r2SCAN+rVV10 predicts that the reaction WCl5 → WCl4* + Cl* (dissociative adsorption) on pristine Al(111) surface (in-plane supercell area 1.10 nm²) (remark: not checked against measurements) has an adsorption energy before reaction (negative if bound) of -2.90 eV, a reaction energy (from the separated reactants to the product) of -3.21 eV and a reaction energy (from the separated reactants to the product, at the best site found) of -3.37 eV.

r2SCAN+rVV10 gives In ad-cluster of 5 atoms on Ir(111) (minimum-energy configuration found, non-reacted with the surface) (remark: this method missed its lab check) a binding energy per atom against isolated adatoms (positive if bound) of 0.09 eV, a binding energy per atom against free atoms (positive if bound) of 3.75 eV and an energy to split into adsorbed clusters of 3 and 2 atoms of 0.19 eV.

LAK on r2SCAN geometries predicts that a Zn atom (neighbours O at 1.90, 1.98 and 2.00 Å; nearest metal Zn at 2.80 Å; 1.89 Å from the defect) with the most spin in its sphere at an O vacancy with one H 2.7 Å away (charge 0; as H on metal; the missing O was bonded to 1 In and 3 Zn; the metals nearest to the vacant site are Zn at 1.9 Å, Zn at 2.0 Å, In at 2.2 Å, Zn at 2.2 Å and Zn at 3.1 Å) in non-crystalline In–Ga–Zn oxide with [In]:[Ga]:[Zn] = 5:1:6 (remark: a learned potential made the glass; it may ionize in a larger cell; this form is never the stable one in HSE06) has a net s spin on the atom (in its PAW sphere) of 0.060 electrons, a net p spin on the atom (in its PAW sphere) of 0.049 electrons and a net d spin on the atom (in its PAW sphere) of 0.005 electrons.

r2SCAN ΔSCF on r2SCAN+rVV10 geometries predicts that a Cl atom (in CH3AlCl; bonded to Al) of reacted AlMe2Cl (split into CH3AlCl2 (with Cl from the slab, on Cl) and CH3 (on Si)) on (101)-oriented α-cristobalite SiO2 with 4.9 × 10¹⁴ surface Cl atoms/cm² (coverage 0.61 × 10¹⁴ cm⁻²) (remark: not checked against measurements; other products may be lower) has a core-level Cl 2p3/2 binding-energy shift (relative to Cl bonded to Al in gaseous AlMe2Cl) of -0.67 eV, an initial-state part of the Cl 2p3/2 shift (relative to Cl bonded to Al in gaseous AlMe2Cl) of 0.00 eV and a final-state (screening) part of the Cl 2p3/2 shift (relative to Cl bonded to Al in gaseous AlMe2Cl) of -0.67 eV.

HISS + one-dimensional multiphonon theory with HSE06 coupling gives a germanium vacancy in rutile germanium dioxide [P4_2/mnm] (total spin moment of 2 μB in the 0 charge state and 1 μB in the -1 charge state) (remark: the same atoms are lower as another defect; other routes probably dominate; such values missed their lab check badly, and real capture can be far faster) a direct multiphonon capture cross-section at 300 K (hole capture at charge -1) of 3.8e-21 cm².

BEEF-vdW on rev-vdW-DF2 geometries predicts that an ordered monolayer of the thiol C12H10S (R-SH → RS* + ½ H2, R = biphenyl-4-yl) on bare RuAl(110) (3.99 molecules per nm², 2 per cell) (remark: this kind of calculation missed its lab check; r2SCAN+rVV10's magnetism here may be an artefact; such changes were mostly too negative) has a change in work function on coating of -1.12 eV.

hybrid DFT (HSE06) gives an iron-on-gallium substitution neighboring a beryllium interstitial in gallium nitride (charge +2, spin 5/2, about Cs symmetry, nucleus: N with 3 Ga at 1.94 to 1.96 Å and 1 Fe at 1.96 Å, 1.96 Å from the atom with the most spin) a principal ¹⁴N hyperfine value (smallest in size) of 4.30 MHz, a principal ¹⁴N hyperfine value (middle in size) of 4.31 MHz, a principal ¹⁴N hyperfine value (largest in size) of 7.26 MHz and a core-polarization part of the isotropic ¹⁴N hyperfine coupling of -1.68 MHz.

HSE06//r2SCAN+rVV10 gives one antimony atom adsorbed on a 1T-phase HfS2 monolayer (remark: the same calculation in r2SCAN+rVV10 missed its lab check on barriers) a hopping diffusion barrier in the easiest direction of 0.286 eV.

r2SCAN-D4//rev-vdW-DF2 gives solid Hf(C15H39N4Si3)(NHtBu) (C15H39N4Si3 has SMILES C[Si](C)(C)[N-]CCN(CC[N-][Si](C)(C)C)CC[N-][Si](C)(C)C) (molecular crystal, space group Cc, 2 formula units per primitive cell, hypothetical packing copied from the Zr analogue, an ordered model of a disordered crystal) (remark: the same calculation in rev-vdW-DF2 missed its lab check on differences between like compounds; melting and decomposition are ignored; this method overstates metal-organics' vapor pressures, on average over tenfold) a log10 of the vapor pressure in Pa (25 °C) of -2.7, a log10 of the vapor pressure in Pa (150 °C) of 3.2, a log10 of the vapor pressure in Pa (200 °C) of 4.7, a log10 of the vapor pressure in Pa (250 °C) of 5.9 and a sublimation temperature at a vapor pressure of 1 Torr of 393 K.

hybrid DFT (HSE06) gives an Se-substituted two-Si-backed N dangling bond in the interface region of Si2N2O on Si(001) (0.4 Å from interface 1 on the amorphous Si2N2O side) (remark: one site in one model; not checked against measurements) a passivation reaction energy (negative if exothermic) exchanging atoms with trigonal Se and N2 molecules (Fermi level at mid-gap of Si) of 1.28 eV.

RPBE predicts that N substituting for Pt in an off-center position in platinum dialuminide [Fm-3m] (remark: not checked against measurements; a lower pair with a displaced host atom isn't counted) has a formation energy relative to that of N's most stable site (extreme Pt-rich limit, where a native defect costs no energy) of 0.37 eV.

LAK ΔSCF on r2SCAN geometries gives a Ga atom (neighbours O at 1.77, 1.85, 1.89 and 1.94 Å; nearest metal Ga at 2.79 Å; 2.57 Å from the defect) at an O vacancy (charge +2; the missing O was bonded to 3 Ga; nearest metals Ga at 1.6 Å, Ga at 2.2 Å, Ga at 2.6 Å, Ga at 3.3 Å and Ga at 3.4 Å) in amorphous Ga-Zn oxide (Ga:Zn = 5:1) (remark: not checked against measurements; a learned potential made the glass; includes a lasting rearrangement of the glass; without the cell's charged background, about 0.2 eV higher per unit of positive charge) a core-level Ga 2p binding-energy shift (relative to its element's mean in the defect-free film) of 0.36 eV.